Formula & Space group & Case & Theory & Remark & Result \\
\hline
cubic HfO2 (111) slab model (space group P-43m, 2 cation layers, no substrate) & - & adsorbate-free & PBEsol on r2SCAN+rVV10 geometries & not checked against measurements & total energy of the corresponding bulk phase relative to the bulk m-phase (P21/c) 155.8 meV per cation \\
the reaction RhH(PF3)* → Rh(PF3)* + H* on Rh(111) & - & - & r2SCAN+rVV10//rev-vdW-DF2 & this method puts whole depositions too far uphill; a ligand is bound by another atom than usual; the slab's lower magnetic state isn't used & reaction energy with each species adsorbed separately 0.33 eV \\
gas-phase dissociation RhCp(C2Me2)(CO)⁻ (rearranged) → Rh(C2Me2)(CO)⁻ + Cp & - & C2Me2: 2-butyne & ωB97M-V//ωB97X-D3(BJ) & not checked against measurements & 0 K dissociation energy 2.02 eV \\
cyclo[CH2CH2CH2CH2CH2CH2] adsorbed on Cu(111) & - & - & optB88-vdW//rev-vdW-DF2 & the same calculation in rev-vdW-DF2 missed its lab check & adsorption energy, with more negative values meaning stronger binding -0.61 eV; formation energy with CH4(g) and H2(g) as reference states 3.21 eV \\
wurtzite InN & - & point defect As_N & DD-RSH-CAM & - & r_min(As–N), charge state q = +2 2.00 Å; Δr(As) from the lattice site, q = +2 0.60 Å; r_min(As–In), charge state q = +1 2.50 Å; Δr(As) from the lattice site, q = +1 0.11 Å; r_min(As–In), charge state q = 0 2.49 Å; Δr(As) from the lattice site, q = 0 0.09 Å \\
gas-phase reaction AlMeCl2(NH3) → AlMeCl2 + NH3 & - & - & PBE0-D3(BJ) & this method missed its lab check & bond dissociation enthalpy (BDE) at 298 K 134.4 kJ/mol; reaction entropy at 298 K and 1 bar 138 J/(mol K) \\
zinc-blende ZnTe & - & point defect N_Te & HSE06 + a hydrogenic model with r2SCAN's band mass & spin-orbit coupling matters here, and is left out; not checked against measurements & charge-state transition level (-/0) referenced to the VBM 0.07 eV; charge-state transition level (-/0) under the CBM 2.25 eV \\
the reaction Al(CH3)I2* → AlI2* + CH3* on Al-terminated Al3Ti(110) & - & - & optB88-vdW//rev-vdW-DF2 & this method puts whole depositions too far uphill & reaction energy with each species adsorbed separately 0.24 eV \\
gas-phase reaction AlH2(iPr-amd) → AlH2 + iPr-amd & - & iPr-amd: N,N'-diisopropylacetamidinate & optB88-vdW//PBE0-D3(BJ) & not checked against measurements & reaction enthalpy at 298 K 478.4 kJ/mol \\
rhombohedral perovskite AlLaO3 & - & point defect H_O & HSE & a further charge may be stable; this method missed its lab check & highest thermodynamically stable charge state 1 e; lowest stable charge state 0.00 e \\
GaAs & F-43m & Mg_Ga at the Ga core of the 90° Shockley partial dislocation, Burgers vector 1/6⟨112⟩, line along ⟨110⟩, glide plane (111), core structure: glide set, with the double-period reconstruction, one defect per 16.0 Å of line & HSE06 on r2SCAN geometries & the same calculation in r2SCAN missed its lab check in Si; includes the potential of a charged line, which depends on the cell & segregation energy to the dislocation with EF at VBM + 0.45 eV, sign chosen so that positive means attraction 0.81 eV; segregation energy to the dislocation with EF at VBM + 1.19 eV, sign chosen so that positive means attraction 0.22 eV \\
Al,V-codoped polar orthorhombic HfO2 (Pca2₁) with 6.25% Al and 6.25% V on the cation sites & - & 0 GPa, Hf28Al2V2O64 quasirandom supercell, single configuration & r²SCAN & not checked against measurements & a lattice parameter 5.326 Å; b-axis length 4.970 Å; cell length c 5.045 Å \\
Sn-substituted rutile TiO2 (4 Sn_Ti per 8-f.u. cell) & - & 1 SQS cell, stress = 0 & GGA-PBEsol & not checked against measurements & reaction energy for formation from 0.5 TiO2 (rutile) + 0.5 SnO2 (rutile) 84.3 meV per formula unit \\
YSi & Cmcm & 0.2 at.% Y-rich & PBEsol + transition-state theory with r2SCAN vibrations & the same calculation in r2SCAN missed its lab check on diffusion in compounds; a lower path may exist & activation energy for net-transport (not tracer) diffusion of Si along the b axis at 300 °C 4.19 eV; log10 D_Si (cm²/s) at 100 °C, ∥ b, net transport, not tracer -57.6; log10 D_Si (cm²/s) at 300 °C, ∥ b, net transport, not tracer -37.9; log10 D_Si (cm²/s) at 400 °C, ∥ b, net transport, not tracer -32.4 \\
parallel-oriented WS2 bilayer during a lateral shift of its top layer from AbA BcB to AbA CaC stacking & - & biaxial strain of -4%, stacking sequence read from the bottom up, capital letters denote anions & LDA & not checked against measurements & 2D elastic stiffness constant C11 of the monolayer 213.8 N/m; 2D elastic stiffness constant C12 of the monolayer 40.8 N/m \\
amorphous InGaZnO4 & - & O atom (bonded to 1 Ga and 2 Zn; 3.38 Å from the defect) at an O vacancy (charge 0; the missing O was bonded to 2 In, 1 Ga and 1 Zn; nearest metals In at 1.9 Å, Zn at 2.0 Å, Ga at 2.0 Å, In at 2.1 Å and Zn at 3.3 Å) & r²SCAN & such values missed their lab check; a learned potential made the glass & nuclear quadrupole coupling constant C_Q of ¹⁷O 4.77 MHz; electric field gradient asymmetry parameter 0.29 \\
the reaction CH3NHC* → CH3NC* + H* on Al/Co-terminated CoAl(110) & - & - & harmonic transition-state theory on optB88-vdW//rev-vdW-DF2 & the same calculation in rev-vdW-DF2 missed its lab check on barriers & log10(kf/s⁻¹) at 200 °C -0.3; log10(kf/s⁻¹) at 300 °C 2.0; log10(kf/s⁻¹) at 400 °C 3.6; 300 °C reverse rate constant per site at unit coverages, log10(k/s⁻¹) -0.2 \\
a-TiO2 with a surface OH coverage of 4.1 per nm² & - & reaction Ru(tmm)(CO)3 → Ru(tmm)(CO)2* + CO (Ru(tmm)(CO)3 = tricarbonyl(trimethylenemethane)ruthenium) at a full inhibitor layer of 3-hexyne (bound by hexyne + H* → C6H11*; 2.7 per nm²), less one molecule per cell,, cell footprint 1.46 nm² & HSE06-D3(BJ)//r2SCAN+rVV10 & not checked against measurements; one patch of a glass that a learned potential made & energy of the adsorbed products relative to the separated reactants 0.61 eV \\
RhSi & P213 & freestanding NW (wire axis ∥ [111], D = 0.64 nm), 20-atom Rh10Si10 repeat unit & r²SCAN & - & mean change in bond length after relaxation, relative to the as-cut structure -2.6 %; greatest width of the nanowire between atomic centres 4.8 Å \\
H3PO4-promoted aqueous-phase hydrolysis of the Si-N linkage in the Si(NH2)3-NHCH3 cluster representing SiCN & - & extra explicit waters: 3, etchant: 1 M, mechanism: associative & ωB97M-V/SMD//B3LYP-D4 & this method missed its lab check; the change with temperature is unreliable; probably overstates the barrier, as another protonated group would leave first; another path, with a much lower barrier, may be taken instead; ωB97M-V's Si-N barriers are far below those from measured etch rates & ΔG‡ at 80 °C (maximum rise in G from the reactants or any prior minimum) 43.4 kJ/mol; log₁₀(k_TST/s⁻¹) per bond (80 °C, [etchant] = 1 M) 6.4; ΔG‡ at 160 °C (maximum rise in G from the reactants or any prior minimum) 42.9 kJ/mol; log₁₀(k_TST/s⁻¹) per bond (160 °C, [etchant] = 1 M) 7.8 \\
polar orthorhombic (Pca21) Hf0.5Zr0.5O2 with Ge on 6.25% of the cation sites & - & clamped to the polar phase's (001) plane at -2% biaxial strain, in its own lowest orientation, one quasi-random Hf15Zr15Ge2O64 cell & r2SCAN+rVV10 & - & effective coordination number of germanium 5.7; mean bond distance of Ge to its bonded neighbours 1.925 Å; effective coordination number of hafnium 6.5; mean bond distance of Hf to its bonded neighbours 2.120 Å; effective coordination number of zirconium 6.5; mean bond distance of Zr to its bonded neighbours 2.140 Å \\
a 4-layer stack of BN in Ab Ca Ab Ba stacking & - & sites lettered from the bottom, anions in capitals & r2SCAN+rVV10 & not checked against measurements & layer-resolved CBM weight (layer 1, numbered bottom to top) 6 %; layer-resolved CBM weight (layer 2, numbered bottom to top) 22 %; layer-resolved CBM weight (layer 3, numbered bottom to top) 46 %; layer-resolved CBM weight (layer 4, numbered bottom to top) 27 % \\
intermediate in the gas-phase exchange of ligands between TaBr5 and AlH(CH3)2 to give TaHBr4 and Al(CH3)2Br & - & singlet state, old and new bonds both present & ωB97M-V//ωB97X-D3(BJ) & not checked against measurements & 298 K enthalpy referenced to the isolated reactants -140.1 kJ/mol \\
Ir & Fm-3m & under a constant hydrostatic pressure of 8 GPa, in tension along [111], other stresses relaxed, stress and strain counted from the hydrostatic state & r²SCAN & - & separation of the neighboring iridium atoms pulled apart most under tensile loading to 0% strain 2.700 Å; separation of the neighboring iridium atoms pulled apart most under tensile loading to 1% strain 2.716 Å; separation of the neighboring iridium atoms pulled apart most under tensile loading to 2.5% strain 2.741 Å; separation of the neighboring iridium atoms pulled apart most under tensile loading to 5% strain 2.783 Å; separation of the neighboring iridium atoms pulled apart most under tensile loading to 7.5% strain 2.826 Å \\